Relaxed structures from a DFT study of Zr on Sc's site next to a vacancy of O in Sc2O3 (Ia-3)

They can include metastable forms and reference structures, such as a clean host or a free molecule. Learned potentials proposed many of the starting structures, and made any amorphous part.

A periodic cell (O95Sc63Zr, charge +1), relaxed in HSE06:
159
Lattice="0 9.8249 9.8249 -9.8249 -9.8249 0 0 -9.8249 9.8249" pbc="T T T"
O -1.525 -1.169 1.063
O -3.843 -3.393 1.167
O -6.082 -5.982 1.518
Sc -7.365 -7.366 2.46
Sc -4.567 -4.915 2.453
Sc -2.461 -2.481 2.476
Sc -0.33 -0.007 2.488
O -8.66 -8.757 3.399
O -6.079 -3.84 3.396
O -3.746 -1.064 3.385
O -5.985 -8.309 3.744
O -3.847 -6.424 3.743
O -1.066 -1.515 3.742
O -8.31 -6.077 3.848
O -3.397 -3.744 3.842
O -1.513 1.171 3.841
Sc -9.821 -7.362 4.57
Sc -4.917 -2.455 4.561
Sc -7.369 -9.477 4.914
Sc -2.453 -5.259 4.899
Sc -7.369 -4.559 4.913
Sc -2.459 -0.35 4.917
Sc -9.823 -12.284 5.268
Sc -4.925 -7.361 5.25
O -8.307 -10.992 5.982
O -3.406 -8.647 5.976
O -6.431 -6.078 5.983
O -1.515 -3.75 5.979
O -3.399 1.167 5.98
O -8.755 -8.309 6.08
O -1.079 -6.434 6.077
O -5.979 -3.395 6.077
O -3.843 -1.516 6.074
O -1.07 3.401 6.08
O -8.66 -13.67 6.431
O -6.077 -8.758 6.427
O -3.753 -5.97 6.422
O -8.658 -3.843 6.428
O -1.166 -1.071 6.427
Sc -4.571 -9.829 7.336
Sc -2.488 -7.319 7.329
Sc -7.371 -12.281 7.366
Sc -9.474 -9.826 7.371
Sc -7.373 -7.37 7.368
Sc -5.272 -4.903 7.369
Sc -0.351 -4.911 7.366
Sc -7.362 -2.461 7.369
Sc -2.458 -2.458 7.367
Sc -4.561 0 7.371
Sc -2.456 2.455 7.373
Sc -0.347 4.909 7.371
O -8.66 -15.799 8.318
O -6.065 -10.899 8.308
O -8.655 -5.982 8.309
O -3.746 -3.848 8.309
O -6.082 -1.064 8.311
O -1.165 1.069 8.308
O -8.752 -11.343 8.659
O -3.809 -8.329 8.668
O -5.971 -6.436 8.659
O -1.522 -6.115 8.749
O -1.069 -3.411 8.659
O -8.747 -1.529 8.656
O -3.844 1.516 8.658
O -1.069 6.43 8.658
O -6.43 -13.573 8.762
O -3.38 -10.988 8.767
O -8.305 -8.66 8.757
O -6.428 -3.75 8.755
O -3.397 -1.168 8.753
O -1.514 3.748 8.757
Sc -9.806 -17.16 9.494
Sc -4.932 -12.302 9.477
Sc -4.912 -2.454 9.473
Sc -0.001 2.454 9.474
Sc -7.367 -15.086 9.83
Sc -7.369 -10.177 9.824
Sc -7.373 -5.265 9.825
Sc -2.458 -4.561 9.826
Sc -7.376 -0.353 9.826
Sc -2.458 0.351 9.824
Sc -2.456 5.264 9.824
Zr -2.485 -9.497 9.86
Sc -4.936 -7.339 10.188
Sc -9.807 -2.475 10.171
Sc -0.001 -2.456 10.176
Sc -4.915 2.454 10.174
O -8.309 -13.571 10.898
O -6.417 -8.657 10.897
O -3.393 -6.079 10.899
O -8.307 -3.75 10.892
O -1.516 -1.167 10.894
O -6.442 1.168 10.886
O -3.401 3.748 10.89
O -8.763 -16.252 11.004
O -5.981 -11.34 10.993
O -1.081 -8.328 10.977
O -8.754 -6.43 10.992
O -3.842 -3.396 10.99
O -5.989 -1.515 10.989
O -1.072 1.517 10.99
O -8.658 -10.892 11.339
O -3.74 -8.736 11.344
O -6.077 -5.979 11.341
O -1.167 -3.846 11.341
O -8.668 -1.077 11.342
O -3.752 1.069 11.339
O -1.164 5.985 11.341
Sc -9.472 -14.727 12.289
Sc -7.373 -12.282 12.28
Sc -5.285 -9.833 12.3
Sc -7.375 -7.368 12.286
Sc -2.452 -7.335 12.315
Sc -9.472 -4.916 12.284
Sc -4.559 -4.901 12.285
Sc -7.367 -2.458 12.285
Sc -2.455 -2.453 12.282
Sc -5.267 -0.002 12.277
Sc -0.354 0 12.277
Sc -2.46 2.456 12.275
O -8.66 -8.756 13.222
O -1.168 -5.975 13.227
O -6.078 -3.843 13.222
O -3.748 -1.067 13.224
O -1.168 3.845 13.22
O -8.756 -13.216 13.573
O -5.983 -8.308 13.577
O -3.843 -6.427 13.577
O -8.756 -3.398 13.572
O -1.07 -1.514 13.576
O -6.431 -10.986 13.67
O -8.31 -6.081 13.671
O -3.397 -3.745 13.672
O -6.43 -1.166 13.668
O -1.52 1.168 13.664
Sc -4.914 -2.456 14.385
Sc -0.004 2.45 14.383
Sc -7.372 -9.467 14.742
Sc -2.461 -5.259 14.749
Sc -7.37 -4.561 14.738
Sc -2.454 -0.344 14.732
Sc -9.82 -12.281 15.087
Sc -4.918 -7.369 15.099
O -8.306 -10.992 15.81
O -6.438 -6.08 15.813
O -1.516 -3.739 15.808
O -8.767 -8.316 15.908
O -5.981 -3.397 15.905
O -3.841 -1.511 15.91
O -6.086 -8.752 16.262
O -3.75 -5.979 16.258
O -1.162 -1.056 16.261
Sc -9.46 -9.855 17.184
Sc -7.379 -7.367 17.194
Sc -5.269 -4.916 17.194
Sc -2.445 -2.47 17.181
O -3.748 -3.835 18.132
O -5.991 -6.434 18.485
O -8.381 -8.665 18.579

A periodic cell (O95Sc63Zr, net moment 1 μB), relaxed in HSE06:
159
Lattice="0 9.8249 9.8249 -9.8249 -9.8249 0 0 -9.8249 9.8249" pbc="T T T"
O -3.865 -3.412 1.171
O -6.083 -5.983 1.515
Sc -7.366 -7.37 2.455
Sc -4.568 -4.914 2.459
Sc -2.496 -2.442 2.458
Sc -0.326 -0.012 2.485
O -8.648 -8.751 3.403
O -6.088 -3.843 3.393
O -3.773 -1.06 3.432
O -5.979 -8.307 3.745
O -3.845 -6.43 3.745
O -1.079 -1.519 3.715
O -8.309 -6.077 3.839
O -3.415 -3.743 3.851
O -1.509 1.173 3.852
Sc -9.821 -7.366 4.563
Sc -4.921 -2.454 4.566
Sc -7.365 -9.473 4.912
Sc -2.46 -5.256 4.903
Sc -7.37 -4.563 4.909
Sc -2.464 -0.347 4.91
Sc -4.915 -7.364 5.259
Sc -0.004 -2.455 5.257
O -8.311 -10.991 5.977
O -3.403 -8.654 5.979
O -6.432 -6.082 5.98
O -1.518 -3.74 5.976
O -3.397 1.169 5.981
O -8.755 -8.307 6.08
O -1.077 -6.417 6.072
O -5.974 -3.407 6.074
O -3.845 -1.517 6.088
O -1.07 3.395 6.076
O -8.664 -13.665 6.425
O -6.081 -8.758 6.425
O -3.751 -5.973 6.421
O -8.653 -3.846 6.422
O -1.165 -1.066 6.415
Sc -4.577 -9.825 7.349
Sc -7.373 -12.281 7.365
Sc -9.473 -9.824 7.366
Sc -7.369 -7.368 7.371
Sc -2.468 -7.347 7.357
Sc -5.265 -4.913 7.369
Sc -0.357 -4.904 7.364
Sc -7.347 -2.457 7.356
Sc -2.456 -2.452 7.367
Sc -4.555 0.001 7.371
Sc -2.456 2.458 7.371
Sc -0.343 4.904 7.362
O -8.661 -15.807 8.305
O -6.082 -10.897 8.307
O -1.17 -8.702 8.275
O -8.654 -5.985 8.306
O -3.742 -3.844 8.307
O -6.059 -1.068 8.309
O -1.166 1.067 8.306
O -8.686 -1.547 8.645
O -1.054 6.4 8.641
O -8.759 -11.341 8.657
O -3.846 -8.328 8.657
O -5.974 -6.435 8.658
O -1.068 -3.392 8.658
O -3.841 1.519 8.66
O -6.434 -13.575 8.755
O -3.418 -10.999 8.758
O -8.308 -8.661 8.755
O -1.518 -6.069 8.755
O -6.419 -3.751 8.753
O -3.386 -1.165 8.758
O -1.516 3.743 8.759
Sc -9.809 -17.179 9.456
Sc -4.928 -12.296 9.482
Sc -4.907 -2.457 9.471
Sc 0 2.456 9.472
Sc -7.369 -15.092 9.823
Sc -7.372 -10.178 9.825
Zr -2.391 -9.555 9.83
Sc -7.367 -5.264 9.827
Sc -2.455 -4.557 9.826
Sc -7.36 -0.358 9.826
Sc -2.455 0.354 9.826
Sc -2.453 5.274 9.828
Sc -9.814 -2.436 10.112
Sc -4.913 -7.369 10.18
Sc -0.002 -2.453 10.178
Sc -4.91 2.457 10.177
O -8.312 -13.575 10.891
O -6.426 -8.66 10.893
O -3.388 -6.084 10.897
O -8.29 -3.756 10.901
O -1.519 -1.165 10.897
O -6.427 1.165 10.895
O -3.394 3.749 10.893
O -8.764 -16.26 10.988
O -5.992 -11.346 10.991
O -1.065 -8.356 10.976
O -8.76 -6.424 10.988
O -3.843 -3.398 10.993
O -5.981 -1.517 10.99
O -1.068 1.517 10.99
O -8.664 -10.892 11.34
O -3.743 -8.755 11.348
O -6.073 -5.985 11.341
O -1.166 -3.841 11.342
O -8.673 -1.08 11.34
O -3.746 1.07 11.342
O -1.172 6.056 11.327
Sc -9.474 -14.736 12.279
Sc -7.376 -12.28 12.283
Sc -5.27 -9.832 12.286
Sc -7.373 -7.365 12.282
Sc -2.463 -7.371 12.301
Sc -9.479 -4.89 12.269
Sc -4.558 -4.912 12.281
Sc -7.373 -2.463 12.272
Sc -2.455 -2.455 12.284
Sc -5.264 -0.002 12.282
Sc -0.355 0.003 12.282
Sc -2.456 2.46 12.279
O -8.664 -8.75 13.22
O -1.167 -5.985 13.216
O -6.075 -3.846 13.224
O -3.746 -1.07 13.223
O -1.171 3.859 13.208
O -8.763 -13.223 13.569
O -5.987 -8.306 13.573
O -3.841 -6.434 13.571
O -8.757 -3.391 13.571
O -1.069 -1.513 13.573
O -6.446 -10.991 13.668
O -8.315 -6.07 13.662
O -3.395 -3.749 13.669
O -6.427 -1.166 13.669
O -1.519 1.172 13.669
Sc -4.913 -2.457 14.386
Sc 0 2.461 14.387
Sc -7.382 -9.47 14.743
Sc -2.456 -5.264 14.74
Sc -7.371 -4.559 14.734
Sc -2.456 -0.351 14.739
Sc -9.82 -12.279 15.089
Sc -4.918 -7.372 15.091
O -8.312 -10.991 15.808
O -6.432 -6.079 15.806
O -1.514 -3.746 15.803
O -8.764 -8.307 15.908
O -5.983 -3.396 15.905
O -3.842 -1.516 15.909
O -6.08 -8.757 16.255
O -3.748 -5.979 16.253
O -1.169 -1.069 16.252
Sc -9.485 -9.857 17.239
Sc -7.373 -7.377 17.186
Sc -5.265 -4.913 17.193
Sc -2.43 -2.459 17.202
O -3.744 -3.84 18.139
O -5.983 -6.43 18.483
O -8.31 -8.664 18.587

A periodic cell (O95Sc63Zr, charge -1), relaxed in HSE06:
159
Lattice="0 9.8249 9.8249 -9.8249 -9.8249 0 0 -9.8249 9.8249" pbc="T T T"
O -3.871 -3.417 1.179
O -6.082 -5.984 1.516
Sc -7.369 -7.373 2.452
Sc -4.568 -4.913 2.459
Sc -2.493 -2.44 2.458
Sc -0.338 -0.012 2.474
O -8.65 -8.747 3.402
O -6.09 -3.844 3.389
O -3.776 -1.061 3.44
O -5.981 -8.307 3.743
O -3.845 -6.433 3.741
O -1.08 -1.521 3.725
O -8.307 -6.078 3.836
O -3.422 -3.746 3.857
O -1.51 1.172 3.85
Sc -4.921 -2.454 4.564
Sc -0.001 2.459 4.558
Sc -7.369 -9.473 4.908
Sc -2.458 -5.254 4.897
Sc -7.369 -4.565 4.908
Sc -2.465 -0.347 4.907
Sc -4.917 -7.363 5.256
Sc -0.004 -2.453 5.256
O -8.312 -10.99 5.976
O -3.41 -8.644 5.971
O -6.436 -6.085 5.98
O -1.517 -3.735 5.975
O -3.396 1.169 5.978
O -8.759 -8.308 6.079
O -1.08 -6.403 6.067
O -5.96 -3.419 6.068
O -3.844 -1.517 6.089
O -1.072 3.389 6.074
O -8.664 -13.666 6.424
O -6.088 -8.756 6.42
O -3.757 -5.961 6.408
O -8.642 -3.856 6.417
O -1.165 -1.064 6.416
Sc -7.331 -2.459 7.346
Sc -7.375 -12.281 7.367
Sc -9.473 -9.824 7.365
Sc -4.587 -9.822 7.35
Sc -7.368 -7.367 7.373
Sc -2.48 -7.332 7.356
Sc -5.264 -4.917 7.371
Sc -0.358 -4.903 7.361
Sc -2.454 -2.451 7.366
Sc -4.549 0.001 7.372
Sc -2.455 2.458 7.37
Sc -0.341 4.903 7.357
O -1.17 -8.64 8.241
O -8.66 -15.805 8.304
O -6.104 -10.893 8.303
O -8.652 -5.99 8.307
O -3.736 -3.844 8.306
O -6.036 -1.07 8.309
O -1.165 1.062 8.304
O -3.838 -8.321 8.649
O -1.038 6.349 8.649
O -8.766 -11.342 8.657
O -5.971 -6.444 8.657
O -1.066 -3.385 8.657
O -8.609 -1.605 8.667
O -3.84 1.518 8.662
O -6.439 -13.576 8.754
O -3.481 -10.986 8.769
O -8.31 -8.663 8.754
O -1.518 -6.049 8.753
O -6.4 -3.759 8.753
O -3.377 -1.166 8.759
O -1.52 3.726 8.76
Sc -9.808 -17.175 9.45
Sc -4.93 -12.295 9.486
Sc -9.824 -7.369 9.471
Sc -4.903 -2.46 9.47
Sc -7.366 -15.094 9.821
Sc -7.374 -10.179 9.826
Zr -2.31 -9.594 9.771
Sc -7.365 -5.261 9.833
Sc -2.453 -4.554 9.827
Sc -7.354 -0.37 9.831
Sc -2.453 0.355 9.827
Sc -2.452 5.267 9.828
Sc -0.052 7.465 10.076
Sc -4.896 -7.389 10.18
Sc -0.002 -2.453 10.179
Sc -4.911 2.456 10.178
O -8.312 -13.574 10.889
O -6.432 -8.663 10.893
O -3.386 -6.083 10.895
O -8.27 -3.767 10.913
O -1.521 -1.165 10.894
O -6.423 1.163 10.899
O -3.396 3.744 10.893
O -8.761 -16.257 10.987
O -5.999 -11.347 10.994
O -1.064 -8.343 10.963
O -8.761 -6.429 10.987
O -3.843 -3.399 10.994
O -5.976 -1.52 10.993
O -1.068 1.516 10.988
O -8.668 -10.893 11.34
O -6.068 -5.992 11.343
O -1.165 -3.841 11.341
O -8.676 -1.077 11.349
O -3.745 1.066 11.343
O -1.178 6.066 11.329
O -3.752 -8.757 11.369
Sc -9.474 -14.737 12.279
Sc -7.376 -12.277 12.287
Sc -5.266 -9.826 12.286
Sc -7.372 -7.367 12.285
Sc -2.474 -7.388 12.287
Sc -9.478 -4.877 12.255
Sc -4.559 -4.916 12.284
Sc -7.382 -2.472 12.264
Sc -2.456 -2.454 12.285
Sc -5.265 -0.006 12.285
Sc -0.357 0.004 12.284
Sc -2.452 2.461 12.28
O -8.667 -8.754 13.219
O -1.166 -5.983 13.217
O -6.072 -3.848 13.231
O -3.747 -1.073 13.22
O -1.173 3.862 13.201
O -8.763 -13.226 13.565
O -5.994 -8.306 13.579
O -3.842 -6.43 13.574
O -8.757 -3.39 13.574
O -1.067 -1.517 13.557
O -6.452 -10.994 13.675
O -8.314 -6.067 13.659
O -3.392 -3.745 13.671
O -6.425 -1.165 13.673
O -1.52 1.174 13.666
Sc -9.819 -7.366 14.395
Sc -4.906 -2.453 14.399
Sc -2.45 -5.253 14.747
Sc -7.368 -4.562 14.734
Sc -2.459 -0.349 14.74
Sc -7.401 -9.473 14.765
Sc -9.821 -12.278 15.086
Sc -4.92 -7.37 15.091
O -8.314 -11 15.825
O -6.427 -6.077 15.808
O -1.5 -3.741 15.811
O -8.754 -8.284 15.901
O -5.983 -3.394 15.91
O -3.842 -1.499 15.915
O -1.168 -1.058 16.202
O -6.076 -8.759 16.26
O -3.744 -5.978 16.257
Sc -7.386 -7.393 17.181
Sc -5.254 -4.908 17.2
Sc -2.369 -2.388 17.278
Sc -9.544 -9.93 17.35
O -3.738 -3.834 18.155
O -5.98 -6.429 18.486
O -8.31 -8.676 18.599

A periodic cell (O95Sc63Zr, charge +1), relaxed in DD-r2SCAN (23.5% exact exchange):
159
Lattice="0 9.7988 9.7988 -9.7988 -9.7988 0 0 -9.7988 9.7988" pbc="T T T"
O -1.519 -1.168 1.061
O -3.832 -3.383 1.164
O -6.066 -5.965 1.514
Sc -4.556 -4.902 2.446
Sc -7.345 -7.346 2.454
Sc -2.453 -2.474 2.469
Sc -0.326 -0.007 2.482
O -8.635 -8.734 3.389
O -6.062 -3.831 3.386
O -3.734 -1.061 3.375
O -5.968 -8.287 3.733
O -3.837 -6.407 3.733
O -1.062 -1.512 3.732
O -8.287 -6.061 3.838
O -3.387 -3.734 3.833
O -1.508 1.168 3.831
Sc -9.794 -7.343 4.56
Sc -4.903 -2.448 4.551
Sc -7.349 -9.453 4.9
Sc -2.446 -5.244 4.886
Sc -7.349 -4.548 4.9
Sc -2.452 -0.347 4.904
Sc -4.912 -7.342 5.234
Sc -9.797 -12.251 5.252
O -8.284 -10.963 5.966
O -3.396 -8.624 5.96
O -6.414 -6.062 5.966
O -1.511 -3.74 5.962
O -3.389 1.164 5.963
O -8.732 -8.286 6.064
O -1.075 -6.417 6.061
O -5.962 -3.385 6.061
O -3.833 -1.512 6.058
O -1.066 3.392 6.064
O -8.636 -13.635 6.414
O -6.062 -8.735 6.41
O -3.743 -5.954 6.406
O -8.634 -3.833 6.411
O -1.163 -1.068 6.41
Sc -7.351 -12.249 7.347
Sc -4.562 -9.804 7.316
Sc -7.353 -7.35 7.348
Sc -2.481 -7.3 7.31
Sc -5.255 -4.89 7.349
Sc -0.347 -4.898 7.346
Sc -7.342 -2.453 7.35
Sc -2.451 -2.451 7.348
Sc -9.45 -9.8 7.351
Sc -4.55 0 7.351
Sc -2.449 2.449 7.353
Sc -0.343 4.896 7.351
O -8.636 -15.757 8.296
O -6.049 -10.869 8.286
O -8.631 -5.965 8.286
O -3.735 -3.839 8.286
O -6.065 -1.061 8.289
O -1.162 1.065 8.285
O -8.73 -11.313 8.636
O -3.801 -8.306 8.643
O -5.954 -6.419 8.635
O -1.065 -3.402 8.635
O -8.724 -1.525 8.633
O -3.834 1.513 8.635
O -1.065 6.414 8.635
O -6.413 -13.537 8.739
O -3.372 -10.961 8.742
O -8.282 -8.636 8.734
O -1.518 -6.1 8.727
O -6.411 -3.739 8.732
O -3.387 -1.166 8.731
O -1.51 3.738 8.734
Sc -9.78 -17.114 9.472
Sc -4.918 -12.269 9.454
Sc -4.898 -2.447 9.45
Sc -0.001 2.447 9.451
Sc -7.346 -15.044 9.804
Sc -7.348 -10.147 9.798
Zr -2.474 -9.474 9.83
Sc -7.352 -5.249 9.798
Sc -2.45 -4.551 9.8
Sc -7.355 -0.35 9.8
Sc -2.451 0.348 9.797
Sc -2.449 5.248 9.798
Sc -9.78 -2.469 10.142
Sc 0 -2.45 10.147
Sc -4.901 2.448 10.145
Sc -4.921 -7.32 10.158
O -8.285 -13.534 10.869
O -6.399 -8.633 10.867
O -3.382 -6.064 10.868
O -8.283 -3.74 10.862
O -1.512 -1.165 10.864
O -6.425 1.166 10.857
O -3.391 3.738 10.861
O -8.74 -16.209 10.976
O -5.963 -11.31 10.963
O -1.076 -8.305 10.95
O -8.73 -6.414 10.963
O -3.832 -3.387 10.961
O -5.971 -1.512 10.96
O -1.067 1.513 10.961
O -8.634 -10.862 11.31
O -3.73 -8.713 11.314
O -6.06 -5.962 11.311
O -1.163 -3.836 11.311
O -8.644 -1.073 11.312
O -3.741 1.066 11.31
O -1.161 5.968 11.311
Sc -7.352 -12.248 12.248
Sc -2.448 -2.447 12.249
Sc -5.25 -0.002 12.245
Sc -0.35 0 12.245
Sc -2.453 2.45 12.242
Sc -9.448 -14.687 12.257
Sc -5.267 -9.806 12.266
Sc -7.355 -7.349 12.253
Sc -2.445 -7.316 12.282
Sc -9.448 -4.903 12.251
Sc -4.548 -4.889 12.252
Sc -7.346 -2.452 12.252
O -8.636 -8.733 13.187
O -1.164 -5.958 13.191
O -6.062 -3.834 13.186
O -3.738 -1.064 13.188
O -1.164 3.835 13.184
O -8.732 -13.18 13.537
O -5.966 -8.285 13.54
O -3.833 -6.41 13.54
O -8.733 -3.388 13.535
O -1.066 -1.51 13.539
O -6.413 -10.957 13.634
O -8.287 -6.065 13.635
O -3.387 -3.735 13.636
O -6.413 -1.164 13.633
O -1.516 1.165 13.629
Sc -4.901 -2.45 14.348
Sc -0.003 2.444 14.346
Sc -7.352 -9.444 14.702
Sc -2.454 -5.243 14.709
Sc -7.35 -4.551 14.699
Sc -2.448 -0.342 14.692
Sc -9.793 -12.247 15.045
Sc -4.904 -7.349 15.057
O -8.284 -10.962 15.767
O -6.421 -6.065 15.77
O -1.511 -3.73 15.764
O -8.745 -8.294 15.867
O -5.964 -3.388 15.863
O -3.832 -1.508 15.867
O -6.07 -8.73 16.219
O -3.739 -5.963 16.215
O -1.16 -1.052 16.219
Sc -9.438 -9.827 17.14
Sc -7.359 -7.348 17.149
Sc -5.253 -4.903 17.148
Sc -2.44 -2.465 17.134
O -3.738 -3.826 18.083
O -5.974 -6.417 18.436
O -8.356 -8.641 18.531

A periodic cell (O95Sc63Zr, net moment 1 μB), relaxed in DD-r2SCAN (23.5% exact exchange):
159
Lattice="0 9.7988 9.7988 -9.7988 -9.7988 0 0 -9.7988 9.7988" pbc="T T T"
O -3.855 -3.403 1.168
O -6.066 -5.966 1.512
Sc -7.346 -7.35 2.45
Sc -4.557 -4.901 2.454
Sc -2.489 -2.433 2.451
Sc -0.321 -0.011 2.481
O -8.624 -8.728 3.395
O -6.071 -3.834 3.385
O -3.764 -1.056 3.425
O -5.963 -8.285 3.736
O -3.835 -6.413 3.736
O -1.076 -1.516 3.708
O -8.286 -6.062 3.831
O -3.404 -3.733 3.841
O -1.504 1.169 3.845
Sc -9.795 -7.346 4.555
Sc -4.908 -2.447 4.557
Sc -7.345 -9.45 4.901
Sc -2.453 -5.241 4.892
Sc -7.35 -4.553 4.898
Sc -2.458 -0.344 4.899
Sc -4.902 -7.345 5.245
Sc -0.005 -2.449 5.242
O -8.289 -10.962 5.961
O -3.393 -8.632 5.964
O -6.415 -6.066 5.965
O -1.515 -3.73 5.961
O -3.388 1.166 5.966
O -8.732 -8.285 6.065
O -1.073 -6.401 6.058
O -5.957 -3.398 6.06
O -3.836 -1.513 6.073
O -1.067 3.385 6.062
O -8.641 -13.63 6.409
O -6.065 -8.736 6.41
O -3.741 -5.957 6.405
O -8.63 -3.837 6.408
O -1.163 -1.063 6.4
Sc -7.355 -12.249 7.346
Sc -9.451 -9.798 7.347
Sc -4.567 -9.8 7.332
Sc -2.461 -7.33 7.341
Sc -0.355 -4.892 7.346
Sc -7.328 -2.451 7.338
Sc -2.45 -2.446 7.349
Sc -0.341 4.891 7.344
Sc -7.349 -7.349 7.353
Sc -5.249 -4.9 7.351
Sc -4.545 0.001 7.353
Sc -2.45 2.452 7.353
O -8.638 -15.764 8.284
O -6.067 -10.869 8.286
O -1.162 -8.679 8.251
O -8.631 -5.969 8.285
O -3.732 -3.835 8.286
O -6.043 -1.065 8.287
O -1.163 1.064 8.284
O -8.737 -11.312 8.635
O -3.836 -8.307 8.635
O -5.958 -6.419 8.636
O -1.065 -3.383 8.636
O -8.665 -1.541 8.622
O -3.832 1.515 8.638
O -1.053 6.384 8.618
O -6.419 -13.54 8.733
O -3.411 -10.976 8.734
O -8.286 -8.637 8.734
O -1.514 -6.054 8.734
O -6.403 -3.74 8.732
O -3.377 -1.162 8.737
O -1.513 3.733 8.737
Sc -9.785 -17.135 9.435
Sc -4.894 -2.45 9.449
Sc -4.918 -12.266 9.459
Sc 0 2.449 9.45
Sc -7.351 -15.051 9.799
Sc -7.352 -10.149 9.8
Zr -2.382 -9.544 9.81
Sc -7.347 -5.248 9.802
Sc -2.448 -4.547 9.802
Sc -7.34 -0.355 9.8
Sc -2.448 0.351 9.801
Sc -2.447 5.257 9.802
Sc -9.789 -2.428 10.086
Sc -4.898 2.451 10.149
Sc -4.899 -7.351 10.152
Sc -0.002 -2.447 10.15
O -8.289 -13.538 10.863
O -6.411 -8.637 10.865
O -3.378 -6.068 10.868
O -8.269 -3.744 10.871
O -1.515 -1.162 10.869
O -6.411 1.163 10.867
O -3.384 3.738 10.864
O -8.741 -16.217 10.961
O -5.975 -11.316 10.963
O -1.06 -8.332 10.952
O -8.738 -6.407 10.961
O -3.834 -3.388 10.965
O -5.964 -1.513 10.963
O -1.065 1.513 10.963
O -8.64 -10.862 11.312
O -3.736 -8.73 11.325
O -6.058 -5.969 11.312
O -1.163 -3.832 11.314
O -8.648 -1.075 11.311
O -3.736 1.066 11.313
O -1.17 6.038 11.298
Sc -9.451 -14.697 12.248
Sc -7.354 -7.345 12.25
Sc -9.457 -4.876 12.237
Sc -4.549 -4.899 12.249
Sc -7.353 -2.456 12.241
Sc -2.449 2.453 12.248
Sc -7.356 -12.248 12.252
Sc -5.255 -9.804 12.256
Sc -2.456 -7.352 12.268
Sc -2.449 -2.449 12.253
Sc -5.248 -0.002 12.25
Sc -0.353 0.003 12.251
O -8.641 -8.728 13.186
O -1.164 -5.968 13.182
O -6.06 -3.837 13.188
O -3.736 -1.066 13.189
O -1.169 3.849 13.174
O -8.74 -13.187 13.534
O -5.972 -8.284 13.538
O -3.832 -6.418 13.536
O -8.735 -3.381 13.535
O -1.065 -1.51 13.538
O -6.429 -10.962 13.634
O -8.293 -6.054 13.628
O -3.386 -3.739 13.634
O -6.411 -1.163 13.634
O -1.516 1.169 13.635
Sc -4.9 -2.451 14.35
Sc -0.001 2.454 14.351
Sc -7.362 -9.447 14.705
Sc -2.45 -5.249 14.701
Sc -7.352 -4.549 14.695
Sc -2.449 -0.348 14.701
Sc -9.794 -12.247 15.048
Sc -4.905 -7.352 15.05
O -8.29 -10.962 15.766
O -6.416 -6.063 15.764
O -1.511 -3.737 15.76
O -8.742 -8.287 15.868
O -5.967 -3.387 15.863
O -3.833 -1.514 15.867
O -6.064 -8.735 16.213
O -3.738 -5.963 16.211
O -1.167 -1.067 16.212
Sc -7.354 -7.357 17.143
Sc -5.25 -4.902 17.147
Sc -9.46 -9.827 17.19
Sc -2.429 -2.458 17.152
O -3.736 -3.834 18.091
O -5.968 -6.414 18.435
O -8.287 -8.64 18.539
